Calculated properties

| compound | space group | functional | result |
|---|---|---|---|
| Mg2ZrPt9 | P4/mmm | r2SCAN | interband ε2 (3 eV) 14; interband ε2 (5 eV) 7.8 |
| tetragonal Ag2 Rh1 Zr1 | I4/mmm, no. 139 | r2SCAN | field gradient Vzz (Zr) 1.06 ×10²¹ V/m²; field gradient's asymmetry (Zr) 0.00; quadrupole coupling size (Zr) 4.50 MHz; highest NQR line (Zr) 1.35 MHz; field gradient Vzz (Rh) -13.4 ×10²¹ V/m²; field gradient's asymmetry (Rh) 0.00 |